Ga2W [Cmcm, No. 63] was studied in r²SCAN, where its density equals 11.88 g/cm³, its energy above competing phases equals 127 meV/atom, its cohesive energy equals 4.50 eV/atom and its states at Fermi level equals 0.25 per eV per atom.
Within r2SCAN+rVV10, BiTm16Te26 [C2/m, No. 12] is found to have a density of 7.18 g/cm³, an energy above competing phases of 29 meV/atom and a states at Fermi level of 0.19 per eV per atom.
Within HSE06, Hg10GdLiSe4S8 [P1, No. 1] is found to have a calculated band gap of 1.05 eV.
Within r²SCAN, Ir3NiSi2 [P-4m2, No. 115] is found to have a shear modulus of 80 GPa and a Young's modulus of 217 GPa.